[LAK with a full core hole on r²SCAN geometries] a-GaZnO (Ga:Zn = 1:5), O atom (neighbours Zn at 1.84 Å (which has 4 O), Zn at 1.92 Å (4 O), Zn at 1.92 Å (4 O)), defect-free, melt-quenched sample 4, broadened by 1 eV, energy scale aligned to the experimental peak of ZnO (remark: such values missed their lab check; a learned potential made the glass): onset of the O K-edge absorption (where the cross-section reaches 0.25 Mb) = 531.52 eV, centroid of the O K-edge absorption (over 528 to 548 eV) = 538.56 eV, peak energy of the O K-edge absorption (1st of 4 peaks) = 533.6 eV, peak energy of the O K-edge absorption (2nd of 4 peaks) = 535.5 eV, peak energy of the O K-edge absorption (3rd of 4 peaks) = 542.9 eV, peak energy of the O K-edge absorption (4th of 4 peaks) = 547.0 eV
[optB88-vdW on rev-vdW-DF2 geometries] bare Ta(110), ordered monolayer of the thiol C6HF5S (R-SH → RS* + ½ H2, R = pentafluorophenyl) (remark: this kind of calculation missed its lab check; at one density or more, a packing with broken molecules is lower, so the layer may not last; at one density or more, a ring has leant over, and binds through its carbons): packing density with the lowest energy per molecule (out of 3.26, 3.72 and 4.35) = 3.26 molecules/nm²
[PBEsol] α-cristobalite SiO2(101) surface with 4.9 single silanol groups per nm², band of the Hf-O stretch of OH bonded to Hf (mixed with the motion of the slab's own bonds; the highest in wavenumber of 3 such; one mode per cell) at the reacting site before the step Hf-O-H* + GaMe3 → Hf-O-GaMe2* + CH4 (earlier: HfCl4 binds at O-H and loses Cl as HCl, then H2O replaces the grafted group's Cl with OH, releasing HCl (three times)), in-plane cell area of 1.6 nm²: mean length of the stretching bonds = 1.915 Å
[HSE06 on r²SCAN+rVV10 geometries] Ca-substituted polar orthorhombic HfO2 with Ca on 6.25% of cation sites and 3.12% of the O sites vacant to compensate it, Hf30Ca2O62 SQS (one configuration), (001) film strained biaxially by -2%, collective polarization reversal with role reversal of polar and spacer layers: theoretical band gap (at the transition state) = 5.45 eV
[HSE06 on r²SCAN geometries] a-InGaZnO (In:Ga:Zn = 2:1:3), In atom (bonded to 5 O and 1 H; to 6 O without the defect; 2.09 Å from the defect) at an O vacancy holding two H (charge +2; as one H on metal and a hydroxyl; the missing O was bonded to 4 In; nearest metals In at 2.2 Å, In at 2.2 Å, In at 2.5 Å, Zn at 3.0 Å and In at 3.1 Å) (remark: such values missed their lab check, which had only other elements; a learned potential made the glass; includes a lasting rearrangement of the glass): quadrupole coupling C_Q of ¹¹⁵In = -170 MHz
[RPBE//rev-vdW-DF2] reaction Rh(hfac)(CO)2* → Rh(CO)2* + hfac* on Rh(211) precovered with 4.5 Si per nm², 1.78 nm² cell, hfac: hexafluoroacetylacetonate (remark: DFT didn't follow the whole path; it binds differently on the clean surface; the clean surface's value is doubtful): energy of the transition state less that on the clean surface, both relative to the gas = 0.71 eV
[HSE06 on r²SCAN geometries] a-InGaZnO (In:Ga:Zn = 4:1:1), O atom (bonded to 2 In and 1 Zn; 1.97 Å from the defect) at interstitial H (charge +1; as a hydroxyl; nearest metals Zn at 2.5 Å, In at 2.6 Å, In at 2.6 Å, In at 3.3 Å and Zn at 3.4 Å) (remark: such values missed their lab check; a learned potential made the glass): quadrupole coupling C_Q of ¹⁷O = 5.54 MHz
[r²SCAN + one-dimensional multiphonon theory with HSE06 coupling] 4H-carborundum [P6_3mc], vanadium-for-Si substitution neighboring a Sc-for-Si substitution, on two quasi-cubic Si lattice sites, total spin moment 1 μB in the +1 charge state and 0 μB in the 0 charge state, a metastable rather than ground state in the 0 charge state (remark: one charge would lose its carrier to a band; such values missed their lab check badly, and real capture can be far faster): direct multiphonon capture cross-section at 300 K (hole capture at charge 0) = 5.1e-18 cm²
[CCSD(T)//ωB97X-D3(BJ)] homogeneous gas-phase protolytic reaction between RuH2F3 and H2 producing RuH3F2 and HF (remark: the same calculation in ωB97M-V missed its lab check on transition metals' reaction enthalpies; a species has a lower, rearranged form; a species is a high-lying doublet, not what would really form): reaction enthalpy at 298 K = -149.6 kJ/mol
[harmonic transition-state theory on rev-vdW-DF2] SiH2I2* dissociation to SiHI2* and H* on CH3CH(CH3)O-precovered (4.4 nm⁻²), Si-terminated C54-TiSi2(111), in-plane cell area 1.36 nm² (remark: this method missed its lab check on clean surfaces' barriers; the surface itself rearranges; the layer rearranges into a higher form than its reference, and a lower one may exist; the layer has a lower arrangement that the search missed; counts from the reactant's rearranged layer; the top may be too high, as its layer is in a higher form than the reactant's; the search may have missed a lower arrangement of the layer): log10 of the backward rate constant in s⁻¹ (300 °C, per site at unit coverages) = 0.0
[r²SCAN ΔSCF on r²SCAN+rVV10 geometries] clean AlN(10-10), C atom (in C4F3; bonded to F and 2 C) of reacted hexafluorobutadiene (split into 3 × F (on Al) and C4F3 (on Al and N)), at a coverage of 1.08/nm² (remark: its lab check passed, but had no case like this; other products may be lower): core-level C 1s binding energy (from the vacuum level of the adsorbate-free surface, calibrated to one measured line) = 291.21 eV
[r2SCAN] amorphous InGaZnO4 (a-InGaZnO4), Zn atom (bonded to 4 O; 3.32 Å from the defect) at an O vacancy with one H 4.0 Å away (charge -1; as H on metal; the missing O was bonded to 1 In, 1 Ga and 1 Zn; the metals nearest to the vacant site are Ga at 1.4 Å, In at 1.7 Å, Zn at 2.2 Å, Zn at 3.3 Å and In at 3.5 Å) (remark: not checked against measurements; a learned potential made the glass; metals trap two of the electrons, and in HSE06 such forms are almost never as stable as charge +1; without the cell's charged background, about 0.2 eV higher per unit of positive charge; with the core hole its sign may differ): initial-state Zn 1s binding-energy shift (relative to its element's mean in the defect-free film) = -0.38 eV, initial-state Zn 1s binding-energy shift (relative to the same atom without the defect) = 0.15 eV
[LAK on r²SCAN geometries] amorphous Ga2O3 (a-Ga2O3), O atom (bonded to 3 Ga; 3.60 Å from the defect) at interstitial H (charge -1; as a hydroxyl; nearest metals Ga at 2.4 Å, Ga at 2.6 Å, Ga at 3.0 Å, Ga at 3.4 Å and Ga at 3.4 Å) (remark: such values missed their lab check; a learned potential made the glass; metals trap two of the electrons; includes a lasting rearrangement of the glass): quadrupole coupling C_Q of ¹⁷O = 5.99 MHz
[r²SCAN+rVV10] a free-standing (101) film of 6 cation layers cut from rutile (P42/mnm) GeO2, 2×1 cell, with 2 × (O added as a peroxide) on each face per 46 Å² cell (remark: not checked against measurements; the k-mesh can miss a band edge): ionisation energy (mean of both faces) = 7.61 eV, electron affinity (mean of both faces) = 6.34 eV, theoretical band gap (counting any surface states) = 1.27 eV
[rev-vdW-DF2] chd adsorbed on Ir(111) precovered with 6.8 Cl per nm², 1.03 nm² cell, chd: 1,3-cyclohexadiene: shortest bond from adsorbate C to surface Ir = 2.14 Å, longest C-C bond length within the adsorbate = 1.53 Å
[HSE06 ΔSCF on r²SCAN+rVV10 geometries] fluorinated m-HfO2(-111) at a coverage of 18.3 F atoms nm⁻², C atom (bonded to 3 H and N; one of 3 alike) of intact adsorbed NMe3, at a coverage of 0.76/nm² (remark: its lab check passed, but had no case like this; the surface is metastable, as it has a lower form; a bond of the surface opens): core-level C 1s binding energy (from the vacuum level of the adsorbate-free surface, calibrated to one measured line) = 292.12 eV
[HSE06-D3(BJ)//r²SCAN+rVV10] amorphous-phase Al2O3 with a clean, unfunctionalized surface, etch step *AlF2 + HF(g) → *AlF2-F + H (on 1 O), where F is shared with Al (HF splitting its H-F bond; once the site has reacted with 2 HF), at a site with one Al that starts bonded to F at 1.67, F at 1.75, O at 1.87, O at 1.89 and O at 1.94 Å, 1.11 nm² cell (remark: not checked against measurements; a barrierless path may exist; a higher saddle may lie on the way; one patch of a glass that a learned potential made; the molecule first splits at other atoms; the saddle covers only a later part of the step): activation barrier (from an intermediate) = 0.68 eV, transition-state energy (relative to the separated reactants) = -0.34 eV
[rev-vdW-DF2] dissociation of adsorbed SiH2Cl2 into adsorbed SiHCl2 and H on the Ni-covered, Si-terminated NiSi2(111) surface (15.6 Ni nm⁻²), in-plane cell area 1.15 nm² (remark: this method missed its lab check on clean surfaces' barriers; the top lies below the separated reactants or products): reverse activation barrier from the separately adsorbed products = -0.03 eV, energy of the transition state relative to the gas-phase reactant = -1.76 eV
[r2SCAN] a-InGaO (In:Ga = 1:2), O atom (bonded to 1 In and 2 Ga; 3.00 Å from the defect) at an O vacancy (charge 0; the missing O was bonded to 1 In and 3 Ga; nearest metals Ga at 1.6 Å, Ga at 1.7 Å, Ga at 2.3 Å, In at 2.7 Å and Ga at 3.2 Å) (remark: not checked against measurements; a learned potential made the glass; with the core hole its sign may differ): initial-state O 1s binding-energy shift (relative to its element's mean in the defect-free film) = -0.39 eV, initial-state O 1s binding-energy shift (relative to the same atom without the defect) = -0.17 eV
[RPBE//r²SCAN+rVV10] otherwise Br-terminated Si(001)-(2×1), reaction BH3(g) → BH2* + H* (dissociative adsorption) at the two atoms of one dimer (bare Si and bare Si), A = 2.36 nm² per surface cell (remark: r2SCAN+rVV10 missed its lab check on barriers; a higher saddle may lie on the way; the saddle covers only a later part of the step; the saddle covers only part of the step): reverse barrier = 0.06 eV
[PBE0-D3(BJ)/SMD//B3LYP-D4] aqueous cleavage of the Si-Si bond of Si(OH)-Si at a corner of a ten-atom cage cut from silicon and capped with H, as on a (111) face (a cluster model of silicon) by water (helped by H3PO4), explicit solvation by 3 further H2O, 1 mol dm⁻³ etchant, associative mechanism as an alternative to the lowest route found (remark: this method missed its lab check; the vibrations don't confirm a saddle): Gibbs energy barrier at 25 °C (largest rise from the reactants or any minimum reached first) = 111.5 kJ/mol
[RPBE] tetragonal titanium(IV) oxide (TiO2) [I4_1/amd], anatase, shear system (011)[100], all other stress components zero (remark: the same calculation in r2SCAN missed its lab check; the crystal gives way abruptly): ideal shear strength (first peak of the true stress) = 9.33 GPa
[RPBE//rev-vdW-DF2] MoF6/Si-terminated Mo3Si(110) with an Mo precoverage of 17.7 nm⁻², in-plane cell area 1.35 nm² (remark: the same calculation in rev-vdW-DF2 missed its lab check on clean surfaces; it may split as it lands; it binds differently on the clean surface): change in adsorption energy from the clean surface (positive if weaker) = -2.80 eV
[r2SCAN] Zr_Si near the o-phase Hf0.5Zr0.5O2(100)/amorphous SiO2 heterointerface, 1.1 Å into the amorphous SiO2 from interface 1, at a site bonded to 4 O, Fermi level at the VBM of orthorhombic Hf0.5Zr0.5O2, against hcp Zr and Si (remark: one site in one model; not checked against measurements): formation energy (charge +2) = -2.28 eV, formation energy (charge +1) = -1.41 eV, formation energy (charge 0) = -1.28 eV, formation energy (charge -1) = 3.43 eV